Computed values

PBEsol on r2SCAN+rVV10 geometries gives a free-standing (-111) film of 6 cation layers cut from monoclinic (P21/c) HfO2 (bare, doped with 2 Dy for Hf and 1 O vacancy per 44 Å² cell, dopants in the second cation layer) (remark: the same calculation in r2SCAN+rVV10 missed its lab check; includes a move of the O vacancy to the surface) an energy change on moving Dy from the film's middle to the site, negative if favorable of -0.488 eV per Dy.